DFT results

orthorhombic Pd3Au2Al (Cmmm, orthorhombic) was studied in PBEsol, where its average DOS within approximately ±0.4 eV of the Fermi level equals 0.303 states/eV per atom.
Within optB88-vdW, B substituting for C in γ-MoC (P-6m2) (1 in 18) is found to have an average DOS within approximately ±0.4 eV of the Fermi level of 0.275 states/eV per atom.
Within rMS-RPBEl, Fe2P-type dicobalt phosphide is found to have an average DOS within approximately ±0.4 eV of the Fermi level of 0.738 states/eV per atom, a spin polarization near EF of -66.23 % and a max. atomic spin moment ms of 0.884 μ_B.
The Al_Zn defect in monoclinic La2Zn2In3 (P2_1/m, monoclinic) (1 out of 8) was studied in HSE06 (remark: doubtful: the average over energy may be far from the value at the Fermi level itself, and can even change the other way), where its average DOS within approximately ±0.4 eV of the Fermi level equals 0.305 states/eV per atom.
Within vdW-DF-C09, a neutral Ga vacancy (next to 2 Ga and 8 Ti) in Ti5Ga3 (C2/c) (32-atom cell) is found to have an average DOS within approximately ±0.4 eV of the Fermi level of 1.184 states/eV per atom, a spin polarization near EF of -4.05 %, a net μ_spin per cell of 8.726 μ_B and a max. atomic spin moment ms of 0.747 μ_B.
A neutral W vacancy (site 1 of 3) in Ta2W5Mo (Pbam) (32-atom cell) was studied in PBEsol, where its average DOS within approximately ±0.4 eV of the Fermi level equals 0.544 states/eV per atom.
Within HSE06, orthorhombic CoCuInSb (Pmn2_1, orthorhombic) is found to have an average DOS within approximately ±0.4 eV of the Fermi level of 0.324 states/eV per atom.
Within PBEsol, the neutral O_i defect in tetragonal ordered La7In0.5Al0.5 (P4/mmm, tetragonal) (simulation box of 32 atoms) is found to have an average DOS within approximately ±0.4 eV of the Fermi level of 1.300 states/eV per atom.
Within HSE06, hexagonal La2PtPdP2 (P-6m2, hexagonal) is found to have an average DOS within approximately ±0.4 eV of the Fermi level of 0.249 states/eV per atom.
The Hf_Ti defect (site 3 of 3) in orthorhombic Ti3Ta2NbRu6 (Fmm2, orthorhombic) (1 out of 6) was studied in r2SCAN+D3(BJ), where its average DOS within approximately ±0.4 eV of the Fermi level equals 1.004 states/eV per atom.
A neutral La interstitial in La6IrTe2 (P31m) (27-atom cell) was studied in HSEsol, where its average DOS within approximately ±0.4 eV of the Fermi level equals 0.744 states/eV per atom.
monoclinic La3Mo2WN6 (C2/m, monoclinic) was studied in HISS, where its average DOS within approximately ±0.4 eV of the Fermi level equals 0.229 states/eV per atom and its excess enthalpy over a mechanical mixture of P4/mmm LaMoN2 and P4/mmm LaWN2 equals -8.794 meV/atom.
hexagonal MoPt3Pd3 (P6_3/m, hexagonal) was studied in vdW-DF3-opt2, where its average DOS within approximately ±0.4 eV of the Fermi level equals 0.919 states/eV per atom.
Within AM05+U, the C_N defect (site 1 of 3) in hexagonal Ta3V2N5 (P-6m2, hexagonal) (1 out of 20) is found to have an average DOS within approximately ±0.4 eV of the Fermi level of 0.245 states/eV per atom.
The neutral Au_i defect in trigonal Sr2Au3Ga6 (P31m, trigonal) (simulation box of 33 atoms) was studied in HSE06, where its average DOS within approximately ±0.4 eV of the Fermi level equals 0.339 states/eV per atom.
The As_Sn defect (6-fold site) in rhombohedral Au6AgSn8 (R-3, rhombohedral) (1 out of 16) was studied in MS-PBEl, where its average DOS within approximately ±0.4 eV of the Fermi level equals 0.394 states/eV per atom.
Within r2SCAN+SOC, AgZnBi (C2/m) is found to have an average DOS within approximately ±0.4 eV of the Fermi level of 0.275 states/eV per atom.
Within PBEsol, cubic Al5S8 (F-43m, cubic) is found to have an average DOS within approximately ±0.4 eV of the Fermi level of 0.413 states/eV per atom.
The neutral Vac_Al defect (5-fold site) in tetragonal LaPtPdAl2 (P4/nmm, tetragonal) (simulation box of 30 atoms) was studied in PBEsol, where its average DOS within approximately ±0.4 eV of the Fermi level equals 0.663 states/eV per atom.
The neutral Vac_Mg defect in hexagonal ordered CaMg0.5Zn1.5 (P6_3/mmc, hexagonal) (simulation box of 36 atoms) was studied in HSE06, where its average DOS within approximately ±0.4 eV of the Fermi level equals 0.460 states/eV per atom.
The P_As defect (site 2 of 3) in tetragonal Sr2MgCu3As4 (P-4m2, tetragonal) (1 out of 16) was studied in r2SCAN+rVV10, where its average DOS within approximately ±0.4 eV of the Fermi level equals 0.152 states/eV per atom.
Within r2SCAN, the Nb_Ta defect (site 3 of 3) in trigonal VTaC2 (P3, trigonal) (1 out of 9) is found to have an average DOS within approximately ±0.4 eV of the Fermi level of 0.446 states/eV per atom.
tetragonal PtAl4Si (P4/mmm, tetragonal) was studied in WC, where its average DOS within approximately ±0.4 eV of the Fermi level equals 0.302 states/eV per atom.
tetragonal Si11C (P-4m2, tetragonal) was studied in vdW-DF3-opt2, where its average DOS within approximately ±0.4 eV of the Fermi level equals 0.062 states/eV per atom.
orthorhombic La2BiO2 (Fmmm, orthorhombic) was studied in r2SCAN, where its average DOS within approximately ±0.4 eV of the Fermi level equals 0.153 states/eV per atom.
tetragonal CaAgPb2 (P4/nmm, tetragonal) was studied in HSE06, where its average DOS within approximately ±0.4 eV of the Fermi level equals 0.395 states/eV per atom.
Within MS0, orthorhombic Ag5In2Sn (Pmmm, orthorhombic) is found to have an average DOS within approximately ±0.4 eV of the Fermi level of 0.325 states/eV per atom.
Within r2SCAN, the neutral Vac_Cu defect in orthorhombic ZrCu4Al8 (Immm, orthorhombic) (simulation box of 26 atoms) is found to have an average DOS within approximately ±0.4 eV of the Fermi level of 0.310 states/eV per atom.
monoclinic Co3Ni4Cu (P2/m, monoclinic) was studied in r2SCAN+rVV10, where its average DOS within approximately ±0.4 eV of the Fermi level equals 0.968 states/eV per atom, its spin polarization near EF equals -74.64 % and its max. atomic spin moment ms equals 1.980 μ_B.
Within HSE06, orthorhombic ordered LaP0.25Sb0.25As0.5 (Cmmm, orthorhombic) is found to have an average DOS within approximately ±0.4 eV of the Fermi level of 0.081 states/eV per atom.
The Sb_Se defect (next to 3 Nb) in trigonal NbMoS2Se2 (P3m1, trigonal) (1 out of 8) was studied in rev-vdW-DF2, where its average DOS within approximately ±0.4 eV of the Fermi level equals 0.348 states/eV per atom.
Within r2SCAN, the Ag_In defect in hexagonal CaIn2 (P6_3/mmc, hexagonal) (25% Ag-doped) is found to have an average DOS within approximately ±0.4 eV of the Fermi level of 0.459 states/eV per atom.